| Crystal | Symmetry | Case | Method | Remark | Result | measured |
|---|---|---|---|---|---|---|
| AlGa$_2$SbSe$_3$ | Cm, monoclinic | - | G0W0@r2SCAN (with r2SCAN's spin-orbit coupling added) | - | calculated lowest direct energy gap at the G0W0 level including spin–orbit interaction 1.08 eV; calculated difference between the direct and fundamental band gaps (G0W0+SOC) 0.11 eV | - |
| Be4SiN4 | Cm | - | derived from r2SCAN and from diffusion Monte Carlo on cohesion (with LDA's fixed nodes) | - | DMC atomization energy per unit volume 0.727 eV/Å³ | - |
| VSiSe3 | R-3 | - | r2SCAN+rVV10 | - | V/N 22.1 Å³/atom | - |
| Ti3Fe3GaSi2 | P-62m | - | DFT-r2SCAN | - | calculated density 5.92 g/cm³; decomposition energy (negative if stable) 48 meV per atom; cohesive energy of the solid 4.99 eV per atom; density of states at the Fermi energy 0.45 per eV per atom | - |
| RuTi$_4$Ge | Pm, monoclinic | - | DFT-r2SCAN | - | formation energy -0.44 eV per atom | - |
| MnRuO3(SO4) | P-1 | - | HSE06+D3 | - | net magnetic moment μ 0.00 μB/atom | - |
| Ba2CaC6O6N6 | R-3 | - | DFT-r2SCAN | - | calculated density 3.63 g/cm³; decomposition energy (negative if stable) -16 meV per atom; cohesive energy of the solid 6.03 eV per atom | - |
| Fe7Al4Ge6 | Im-3m | - | DFT-r2SCAN | - | net magnetic moment μ 0.57 μB/atom | - |
| Nb$_2$ThCaO$_8$ | C2, monoclinic | - | G0W0 with the Bethe-Salpeter equation (from r2SCAN) | estimated for the indirect exciton, with the direct one at 5.01 eV | calculated optical energy gap from BSE on top of G0W0 4.85 eV | - |
| BeSiBN$_3$ | C222, orthorhombic | - | DFT-r2SCAN | - | calculated density 3.35 g/cm³; decomposition energy (negative if stable) 140 meV per atom; cohesive energy of the solid 6.09 eV per atom | - |
| β-MnB$_4$O$_7$ | - | double counting: following, bands: pbesol, kelvin: 600 | PBEsol+DMFT at 600 K with no U on the anions, paramagnetic | - | PM-state E$_{gap}$ (DMFT) 5.5 eV; maximum single-axis long-lived local moment of the paramagnetic phase from DMFT 4.83 Bohr magnetons; largest unscreened (instantaneous) local moment along one axis within DMFT 4.85 Bohr magnetons | - |
| β-Sn | - | - | DFT-r2SCAN | - | shear modulus of elasticity 25 GPa; Young's modulus 66 GPa | shear modulus 19.9 GPa (β-Sn (white)), Young's modulus 49.9 GPa (cast) |
| Pt$_2$Mn | P4/mmm, tetragonal | (103) surface | DFT-r2SCAN | - | WF 5.09 eV | - |
| Mo$_6$Zr$_2$N$_3$ | Pmma, orthorhombic | - | DFT-r2SCAN | - | largest atomic magnetic moment 0.88 Bohr magnetons; J$_s$ 0.00 T; absolute spin polarisation at the Fermi level 0.00 %; energy by which FM order is favored over the best competing order -52 meV per magnetic atom | - |
| OsFe$_5$SrO$_{11}$ | P6$_3$mc, hexagonal | - | r2SCAN+U | - | largest atomic magnetic moment 3.91 Bohr magnetons; J$_s$ 0.70 T | - |
| Ta$_3$AlN$_6$ | Ia$\bar{3}$, cubic | - | r2SCAN+rVV10 | - | V/N 11.1 Å³/atom | - |